First-principles data

Compound  Method  Field gradient Vzz (Li) [×10²¹ V/m²]  Field gradient Vzz (Ba) [×10²¹ V/m²]  Field gradient Vzz (F) [×10²¹ V/m²]  Field gradient's asymmetry (F)
inverse perovskite lithium barium fluoride  DFT (r2SCAN)  0.00  0.00  -0.67  0.00